Simulation summary

- Ag₃ZnGa₇ [C2/m, No. 12]: r²SCAN nearest neighbours (Zn–Ga) 2.43 Å, nearest neighbours (Ag–Ga) 2.51 Å, nearest neighbours (Ga–Ga) 2.56 Å
- RhAu5Zn6 [Immm]: r²SCAN nearest neighbours (Rh–Zn) 2.62 Å, nearest neighbours (Au–Zn) 2.67 Å